First-principles data

compound; system; theory; remark; minimum removal energy over the sites sampled, any ligands coming from the surface [eV]
Si(111), with one H on each top Si atom, after adsorbing 2.6 HCl per nm²; removal of one surface atom as SiCl2(g), 1.15 nm² cell; RPBE//r2SCAN+rVV10; "not checked against measurements; a rebuilt layer, which a real surface needn't reach; an upper bound"; 1.06